amorphous InGaZnO4 of low density (4.75 g/cm³), O atom (bonded to 1 In and 2 Ga; 2.98 Å from the defect) at an O vacancy holding one H (charge +1; as H on metal; the missing O was bonded to 2 In and 1 Ga; nearest metals Ga at 1.9 Å, In at 2.4 Å, In at 2.9 Å, Zn at 3.3 Å and Zn at 4.0 Å) by r²SCAN (remark: not checked against measurements; a learned potential made the glass; without the cell's charged background, about 0.2 eV higher per unit of positive charge; with the core hole its sign may differ) -> initial-state O 1s core-level binding energy shift relative to the O average in the defect-free film 0.34 eV, O 1s binding energy shift without final-state effects, relative to the same atom in the absence of the defect 0.52 eV